First-principles data

DD-PBE0 on HSE06 geometries run on diamond cubic Si (Fd-3m), Ag on Si's site next to interstitial H, charge -1, spin 1/2, about Cs symmetry, nucleus: Si with 3 Si at 2.31 to 2.32 Å and 1 Ag at 2.36 Å, 4.08 Å from the atom with the most spin (remark: not fully relaxed) finished: local spin population from Voronoi analysis = 0.009 electrons
PBEsol on HSE06 geometries run on 4H-CSi, point defect Fe_i, 4H polytype, charge +1, spin 3/2, about C3v symmetry, nucleus: Si with 4 C at 1.88 to 1.90 Å, 3.87 Å from the atom with the most spin, mean of 3 alike finished: local spin population from Voronoi analysis = 0.013 electrons
HSE06 run on wurtzite GaN (P63mc), interstitial O, charge -1, spin 1/2, about Cs symmetry, nucleus: Ga with 4 N at 1.83 to 1.97 Å, 1.83 Å from the atom with the most spin (remark: this charge is never the stable one) finished: local spin population from Voronoi analysis = -0.004 electrons, atomic s spin population ρs (PAW sphere) = -0.005 electrons, p contribution to the site's PAW-sphere spin magnetisation = -0.007 electrons, d contribution to the site's PAW-sphere spin magnetisation = 0.009 electrons
HSE06 run on β-Si3N4 (P63/m), Zn on Si's site, charge 0, spin 1, about Cs symmetry, nucleus: Si with 4 N at 1.72 to 1.73 Å, 4.1 Å from the atom with the most spin, mean of 2 alike finished: local spin population from Voronoi analysis = -0.002 electrons, atomic s spin population ρs (PAW sphere) = -0.003 electrons, p contribution to the site's PAW-sphere spin magnetisation = -0.008 electrons, d contribution to the site's PAW-sphere spin magnetisation = 0.005 electrons
r²SCAN on HSE06 geometries run on monoclinic HfO2 (No. 14), F_O–N_O complex, charge -1, spin 1/2, on the O site with 4 Hf at a mean 2.20 Å and the O site with 3 Hf at a mean 2.08 Å, about C1 symmetry, nucleus: Hf with 7 O at 2.05 to 2.26 Å, 5.65 Å from the atom with the most spin finished: local spin population from Voronoi analysis = 0.013 electrons
r²SCAN on HSE06 geometries run on low quartz (O2Si), point defect Pt_i, charge -1, spin 1/2, about C1 symmetry, nucleus: Pt with 1 Si at 2.20 Å and 2 O at 2.34 to 2.35 Å, part of the defect and with the most spin (remark: this charge is never the stable one) finished: local spin population from Voronoi analysis = 0.546 electrons